First-principles data

| compound | space group | theory | hole mass (harmonic mean over directions) [m_e] |
|---|---|---|---|
| Cl | I-43m | GLLB-SC | 3.508 |